* YScN2 [I41/amd], (001) surface, 7.0 Å film: HISS ionization potential (IP) 4.1 eV
* La2Ir, slab cut parallel to the (10-10) plane, thickness ≈ 11 Å: DFT-PBEsol a 4.203 angstrom, cell length b 6.537 angstrom, ⟨d_NN⟩ 2.765 angstrom, separation of the outermost nuclei along the surface normal 9.116 angstrom